DFT results

At the r2SCAN level, Co2Ni2Ga3 [R3, rhombohedral] shows a ΔEf of -0.26 eV/atom. According to r2SCAN, Sc2AlN [P63/mmc, hexagonal] has a ΔEf of -1.24 eV/atom. At the HSE06 level, Ni2ZnGe [Fm-3m, cubic] shows a ΔEf of -0.28 eV/atom. According to r2SCAN, Ti5CN3 [R-3m, rhombohedral] has a ΔEf of -1.54 eV/atom. According to r2SCAN, NaMgHf3Zr [P-3m1] has a ΔEf of 0.05 eV/atom. At the r2SCAN level, ScPtGa [Pnma, orthorhombic] shows a ΔEf of -1.15 eV/atom. According to HSE06, Ga8BiAs7 [F-43m, cubic] has a ΔEf of -0.37 eV/atom. According to vdW-DF-cx, CsLi2NdAs2 [P-3m1] has a ΔEf of -0.91 eV/atom. According to r2SCAN+rVV10, KTi6Nb3Pb3Sn2 [I4mm] has a ΔEf of -0.02 eV/atom. At the r2SCAN level, Y16Si11Te [P-4, tetragonal] shows a ΔEf of -0.86 eV/atom. At the HSEsol level, W2FeOsGe2 [P-4m2, tetragonal] shows a ΔEf of 0.15 eV/atom. According to r2SCAN, Sc2Zr3N6 [C2/m, monoclinic] has a ΔEf of -1.87 eV/atom. At the r2SCAN+U level, CuScO3 [P63/mmc] shows a ΔEf of -2.18 eV/atom. According to r2SCAN, Ba2PdSi [R3m] has a ΔEf of -0.60 eV/atom. According to r2SCAN, EuZn7Ni8(CN)32 [C2] has a ΔEf of 0.14 eV/atom. At the r2SCAN level, Be2(BO3)F [Pbca, orthorhombic] shows a ΔEf of -3.01 eV/atom. At the r2SCAN level, Ag8Ir8O27 [P-4m2, tetragonal] shows a ΔEf of -0.59 eV/atom. At the r2SCAN+rVV10 level, CaLaMgFeO6 [Pc, monoclinic] shows a ΔEf of -2.79 eV/atom. According to HSEsol, Nd3Si6N11 [P4bm, tetragonal] has a ΔEf of -1.51 eV/atom. At the r2SCAN level, TiPt2Cd [Pmmn] shows a ΔEf of -0.72 eV/atom. At the r2SCAN level, Sc2NiSb2 [P-4m2] shows a ΔEf of -0.99 eV/atom. At the r2SCAN+rVV10 level, Ca3MgTeSe3 [P4/mmm, tetragonal] shows a ΔEf of -1.98 eV/atom. At the r2SCAN level, Ag24GaSi7O32 [R3] shows a ΔEf of -1.13 eV/atom. At the r2SCAN level, Hf2Zr4Pb2SnC4 [P3m1] shows a ΔEf of -0.82 eV/atom. According to r2SCAN+U+rVV10, W3Sb2O12 [P63, hexagonal] has a ΔEf of -1.96 eV/atom. According to r2SCAN, Sr2ZnO3 [Pnma, orthorhombic] has a ΔEf of -2.52 eV/atom. At the r2SCAN level, PrNiSn3 [Cmmm, orthorhombic] shows a ΔEf of -0.55 eV/atom. According to r2SCAN, Sc2C [R-3m, rhombohedral] has a ΔEf of -0.58 eV/atom. At the r2SCANh level, CuZn7Ta16O48 [C2/m, monoclinic] shows a ΔEf of -2.78 eV/atom. According to r2SCAN, CoNi2Ir5 [P-4m2, tetragonal] has a ΔEf of 0.03 eV/atom. According to r2SCAN+rVV10, Li4HgCdSn2S8 [Pm, monoclinic] has a ΔEf of -0.94 eV/atom. At the r2SCAN level, LaLu3Cr6O24 [C2, monoclinic] shows a ΔEf of -2.45 eV/atom.